formula, system, method, remark, result
"N,N'-dimethylacetamidinate detachment from adsorbed Zn(Me-amd)(C2H5) on cobalt (0001), leaving Zn(C2H5)* and Me-amd*", "Me-amd: N,N'-dimethylacetamidinate", harmonic transition-state theory on rev-vdW-DF2, "this method missed its lab check on barriers; no saddle, as the path falls straight to the products; a reactant or product has no intact minimum", "log10 of the backward rate constant in s⁻¹ (300 °C, per site at unit coverages) 7.2"
the reaction TiCp2* + H* → Ti(Cp)* + CpH* on Si-terminated TiSi(210) (axes b < c < a), -, harmonic transition-state theory on RPBE//rev-vdW-DF2, "the path may rise further; only an estimate, as no saddle converged", "log10 of the backward rate constant in s⁻¹ (300 °C, per site at unit coverages) 2.9"
dissociation of MoBr3* into MoBr2* and Br* on the Si-terminated Mo3Si(110) surface precovered with 17.7 Si atoms/nm², in-plane cell area 1.35 nm², harmonic transition-state theory on r2SCAN+rVV10//rev-vdW-DF2, the same calculation in rev-vdW-DF2 missed its lab check on clean surfaces' barriers; the surface itself rearranges; the search may have missed a lower arrangement of the layer, "log10 of the backward rate constant in s⁻¹ (300 °C, per site at unit coverages) 9.2"
surface step Si3H8* → SiH3SiH2* + SiH3* on Si-terminated tetragonal MoSi2(112) with a preadsorbed N(CH3)2 coverage of 4.0 nm⁻², in-plane cell area 1.24 nm², harmonic transition-state theory on optB88-vdW//rev-vdW-DF2, "the same calculation in rev-vdW-DF2 missed its lab check on clean surfaces' barriers; an adsorbed state may be short-lived; only an estimate, as no saddle converged", "log10 of the backward rate constant in s⁻¹ (300 °C, per site at unit coverages) -4.6"
H2* → 2 H* on CH3-precovered Ru(0001) (6.9 CH3/nm²), in-plane cell area 1.02 nm², harmonic transition-state theory on rev-vdW-DF2, this method missed its lab check on clean surfaces' barriers, "log10 of the backward rate constant in s⁻¹ (300 °C, per site at unit coverages) 10.4; log10 of the reaction probability per collision from the gas (300 °C, if the layer doesn't block it) 0.0"
reaction Ni(PF3)* → Ni* + PF3* on Ni-terminated δ-Ni2Si(100) (axes b < a < c) precovered with 8.6 SiCl per nm², in-plane cell area 1.05 nm², harmonic transition-state theory on optB88-vdW//rev-vdW-DF2, "the same calculation in rev-vdW-DF2 missed its lab check on clean surfaces' barriers; the layer rearranges into a lower form than its reference; the layer has a lower arrangement that the search missed; the layer rearranges into a higher form than its reference, and a lower one may exist", "log10 of the backward rate constant in s⁻¹ (300 °C, per site at unit coverages) 6.5"
the reaction Ta(N(CH3)2)2* → Ta(N(CH3)2)* + N(CH3)2* on Al-terminated Al3Ta(110) precovered with 17.2 Al per nm², 1.4 nm² cell, harmonic transition-state theory on rev-vdW-DF2, "this method missed its lab check on clean surfaces' barriers; the surface itself rearranges; an adsorbed state may be short-lived; a lower path, on which other bonds change too, may exist", "log10 of the backward rate constant in s⁻¹ (300 °C, per site at unit coverages) 4.1"
"splitting of surface-bound WCl into surface-bound W and Cl on (112)-oriented, Si-terminated tetragonal WSi2 predosed with iodine to a surface density of 4.8 atoms/nm²", in-plane cell area 1.24 nm², harmonic transition-state theory on rev-vdW-DF2, "this method missed its lab check on clean surfaces' barriers; the surface itself rearranges; the layer rearranges into a higher form than its reference, and a lower one may exist; the saddle has no imaginary mode on a rigid slab", "log10 of the backward rate constant in s⁻¹ (300 °C, per site at unit coverages) 9.6"
the reaction RhF* → Rh* + F* on Rh(111) precovered with 11.9 Zn per nm², 1.01 nm² cell, harmonic transition-state theory on RPBE//rev-vdW-DF2, "the surface itself rearranges; the layer rearranges into a higher form than its reference, and a lower one may exist", "log10 of the backward rate constant in s⁻¹ (300 °C, per site at unit coverages) 9.9"
reaction NiCp(NO)* + H* → Ni(NO)* + CpH* on Ni(111), -, harmonic transition-state theory on rev-vdW-DF2, "this method missed its lab check on barriers; a ligand is bound by another atom than usual; the path's real top is probably higher; only an estimate, as no saddle converged", "log10 of the backward rate constant in s⁻¹ (300 °C, per site at unit coverages) 7.7"
the reaction Ir(MeCp)(chd)* + O* → Ir(cyclo[C(CH2)CHCHCHCH])(chd)* + OH* on Ir(111), "chd: 1,3-cyclohexadiene", harmonic transition-state theory on rev-vdW-DF2, "this method missed its lab check on barriers; an adsorbate's ring lies on the surface, and has nearly left its metal", "log10 of the backward rate constant in s⁻¹ (300 °C, per site at unit coverages) -16.1"
"surface step Ru(PF3)2(ads) → Ru(PF3)(ads) + PF3(ads) on RuSi(110) (CsCl type, Ru/Si termination) with 14.4 preadsorbed Si per nm²", in-plane cell area 0.97 nm², harmonic transition-state theory on optB88-vdW//rev-vdW-DF2, "the same calculation in rev-vdW-DF2 missed its lab check on clean surfaces' barriers; an adsorbed state may be short-lived; the barrier may be too high, as the path starts above the reactants' lowest state; the surface itself rearranges", "log10 of the backward rate constant in s⁻¹ (300 °C, per site at unit coverages) 1.6"
H–I bond scission in adsorbed HI to give adatoms on fluorine-precovered Mo(110) (10.7 F atoms/nm²), in-plane cell area 1.12 nm², harmonic transition-state theory on r2SCAN+rVV10//rev-vdW-DF2, "the same calculation in rev-vdW-DF2 missed its lab check on clean surfaces' barriers; the layer rearranges into a higher form than its reference, and a lower one may exist; the layer has a lower arrangement that the search missed; the saddle is mainly another motion than the bond's breaking", "log10 of the backward rate constant in s⁻¹ (300 °C, per site at unit coverages) -7.2"
the reaction Si2H6* → SiH3SiH2* + H* on Si-terminated IrSi(011) (axes b < a < c) precovered with 5.1 F per nm², 1.57 nm² cell, harmonic transition-state theory on RPBE//rev-vdW-DF2, a bond is so stretched that an adsorbate may be little more than its pieces, "log10 of the backward rate constant in s⁻¹ (300 °C, per site at unit coverages) -1.6"
Si2H6* + F* → SiH3SiH2* + HF* on Si-terminated Mo5Si3(110), -, harmonic transition-state theory on optB88-vdW//rev-vdW-DF2, the same calculation in rev-vdW-DF2 missed its lab check on barriers; an earlier saddle may be higher; a reactant or product has no intact minimum, "log10 of the backward rate constant in s⁻¹ (300 °C, per site at unit coverages) 9.0"
the reaction AlH(CH3)2* → AlH(CH3)* + CH3* on Al-terminated θ-CuAl2(001) precovered with 6.8 I per nm², 1.46 nm² cell, harmonic transition-state theory on RPBE//rev-vdW-DF2, the surface itself rearranges, "log10 of the backward rate constant in s⁻¹ (300 °C, per site at unit coverages) 3.1; log10 of the reaction probability per collision from the gas (300 °C, if the layer doesn't block it) -17.6"
dissociation of HCN* into CH* and N* on the Si-terminated NbSi2(10-12) surface precovered with 3.9 Si atoms/nm², in-plane cell area 1.53 nm², harmonic transition-state theory on optB88-vdW//rev-vdW-DF2, the same calculation in rev-vdW-DF2 missed its lab check on clean surfaces' barriers; the surface itself rearranges; an adsorbed state may be short-lived; the search may have missed a lower arrangement of the layer, "log10 of the backward rate constant in s⁻¹ (300 °C, per site at unit coverages) -5.5"
Al(CH3)3* ⟶ Al(CH3)2* + CH3* on Al/Ni-terminated NiAl(110) with an acetylacetonate areal density of 2.4 per nm², "1.64 nm² cell, acac: acetylacetonate", harmonic transition-state theory on rev-vdW-DF2, this method missed its lab check on clean surfaces' barriers, "log10 of the backward rate constant in s⁻¹ (300 °C, per site at unit coverages) 4.7"
reaction CH3CHCH2* → CH2CHCH2* + H* on Si-terminated PtSi(011) (axes b < a < c) precovered with 15.8 Si per nm², in-plane cell area 1.58 nm², harmonic transition-state theory on RPBE//rev-vdW-DF2, "the surface itself rearranges; the layer rearranges into a lower form than its reference; an adsorbed state may be short-lived; the barrier may be too high, as the path starts above the reactants' lowest state; the search may have missed a lower arrangement of the layer", "log10 of the backward rate constant in s⁻¹ (300 °C, per site at unit coverages) 2.3"
Hf(NH3)Cl(ads) → Hf(NH3)(ads) + Cl(ads) on HfN(100) with mixed Hf/N termination, -, harmonic transition-state theory on optB88-vdW//rev-vdW-DF2, the same calculation in rev-vdW-DF2 missed its lab check on barriers; a lower minimum than the products' lies just after the saddle, "log10 of the backward rate constant in s⁻¹ (300 °C, per site at unit coverages) 11.3"
elementary step *SiI3N(C(CH3)(NCH(CH3)2))(CH(CH3)2) → *SiI2N(C(CH3)(NCH(CH3)2))(CH(CH3)2) + *I on the Co/Si termination of CoSi2(110), -, harmonic transition-state theory on RPBE//rev-vdW-DF2, further bonds break past the saddle, "log10 of the backward rate constant in s⁻¹ (300 °C, per site at unit coverages) 1.2; log10 of the reaction probability per collision from the gas (300 °C) -16.6"
reaction Ti(NH2)CpCl3* → TiCpCl3* + NH2* on N/Ti-terminated TiN(100), -, harmonic transition-state theory on rev-vdW-DF2, "this method missed its lab check on barriers; an adsorbed state has a lower form, perhaps behind a barrier", "log10 of the backward rate constant in s⁻¹ (300 °C, per site at unit coverages) 9.6"
reaction PtO(Cp)* → Pt(Cp)* + O* on Pt(111), -, harmonic transition-state theory on r2SCAN+rVV10//rev-vdW-DF2, the same calculation in rev-vdW-DF2 missed its lab check on barriers, "log10 of the backward rate constant in s⁻¹ (300 °C, per site at unit coverages) 6.3"
surface reaction SiH2Cl2* → SiHCl2* + H* over CoSi(100) (Co/Si termination) at a Me-amd coverage of 3.2 per nm², "1.56 nm² cell, Me-amd: N,N'-dimethylacetamidinate", harmonic transition-state theory on optB88-vdW//rev-vdW-DF2, "the same calculation in rev-vdW-DF2 missed its lab check on clean surfaces' barriers; the layer rearranges into a lower form than its reference; the layer has a lower arrangement that the search missed; only an estimate, as no saddle converged", "log10 of the backward rate constant in s⁻¹ (300 °C, per site at unit coverages) 7.3"
dissociation of SiH3CH3* into CH3* and SiH3* on the Si-terminated TaSi2(10-12) slab precovered by N(CH3)2 at 3.9 per nm², in-plane cell area 1.53 nm², harmonic transition-state theory on r2SCAN+rVV10//rev-vdW-DF2, "the same calculation in rev-vdW-DF2 missed its lab check on clean surfaces' barriers; the surface itself rearranges; the layer rearranges into a higher form than its reference, and a lower one may exist; only an estimate, as no saddle converged", "log10 of the backward rate constant in s⁻¹ (300 °C, per site at unit coverages) -7.9"
dissociation of SiHI2* into SiHI* and I* on the Si-terminated HfSi(210) surface (lattice parameters b < c < a), -, harmonic transition-state theory on rev-vdW-DF2, this method missed its lab check on barriers, "log10 of the backward rate constant in s⁻¹ (300 °C, per site at unit coverages) 9.4"
reaction Ni(iPr-dad)* → Ni(CH3CH(CH3)NCHCHNC(CH3)CH3)* + H* on Ni/Si-terminated NiSi(010) (axes b < a < c), "iPr-dad: 1,4-diisopropyl-1,4-diazabutadiene", harmonic transition-state theory on optB88-vdW//rev-vdW-DF2, the same calculation in rev-vdW-DF2 missed its lab check on barriers, "log10 of the backward rate constant in s⁻¹ (300 °C, per site at unit coverages) 6.3"
reaction Al(C2H5)2(Cp)* → Al(C2H5)2* + (Cp)* on Al/Cu-terminated η2-CuAl(001) (axes b < c < a), -, harmonic transition-state theory on rev-vdW-DF2, this method missed its lab check on barriers, "log10 of the backward rate constant in s⁻¹ (300 °C, per site at unit coverages) 6.6; log10 of the reaction probability per collision from the gas (300 °C) 0.0"
decomposition of Si2H6* to SiH3SiH2* + H* over silicon-terminated NiSi2(111) with preadsorbed chlorine (9.5 atoms/nm²), in-plane cell area 1.15 nm², harmonic transition-state theory on RPBE//rev-vdW-DF2, "the surface itself rearranges; the layer rearranges into a higher form than its reference, and a lower one may exist", "log10 of the backward rate constant in s⁻¹ (300 °C, per site at unit coverages) 6.1; log10 of the reaction probability per collision from the gas (300 °C, if the layer doesn't block it) -27.2"
CH3C(C)NCCHN* → CH3C(C)NC* + HCN* on I-precovered (2.2 nm⁻²) Al/Co-terminated CoAl(110), in-plane cell area 0.91 nm², harmonic transition-state theory on r2SCAN+rVV10//rev-vdW-DF2, "the same calculation in rev-vdW-DF2 missed its lab check on clean surfaces' barriers; the energy of spin polarization is rev-vdW-DF2's; the barrier may be too high, as the path starts above the reactants' lowest state; the program warned about an electronic state; the slab's lower magnetic state isn't used", "log10 of the backward rate constant in s⁻¹ (300 °C, per site at unit coverages) -7.0"
the reaction SiBrCl* → SiBr* + Cl* on Sc/Si-terminated ScSi(010) (axes c < a < b), -, harmonic transition-state theory on r2SCAN+rVV10//rev-vdW-DF2, "the same calculation in rev-vdW-DF2 missed its lab check on barriers; an adsorbate has partly split; the barrier may be far too high, as the path may not begin at the reactant's lowest pose; the saddle is mainly another motion than the bond's breaking", "log10 of the backward rate constant in s⁻¹ (300 °C, per site at unit coverages) -5.2"
the reaction SiH2Cl2* → SiH2Cl* + Cl* on Si-terminated C54-TiSi2(111) precovered with 1.7 C6H6 per nm², 1.82 nm² cell, harmonic transition-state theory on optB88-vdW//rev-vdW-DF2, the same calculation in rev-vdW-DF2 missed its lab check on clean surfaces' barriers; the saddle has no imaginary mode on a rigid slab, "log10 of the backward rate constant in s⁻¹ (300 °C, per site at unit coverages) 7.9; log10 of the reaction probability per collision from the gas (300 °C, if the layer doesn't block it) 0.0"